compound & space group & functional & incompressibility [GPa] \\
\hline
NbKOCl4 & C2, monoclinic & r²SCAN+rVV10 & 20 \\
Ir8Ru & I4/mmm, tetragonal & DFT (r2SCAN) & 376 \\